First-principles data

Within PBEsol on HSE06 geometries, Ca on Al's site next to Ca on Al's site in wurtzite AlN in P63mc (charge -1, spin 1/2, about Cs symmetry, nucleus: Ca with 5 N at 2.17 to 2.81 Å, part of the defect, 2.27 Å from the atom with the most spin) (remark: the isotropic part lacks core polarization) is found to have an isotropic ⁴³Ca hyperfine coupling a of 3.64 MHz and an axial ⁴³Ca hyperfine coupling b (A∥ = a + 2b) of -2.03 MHz.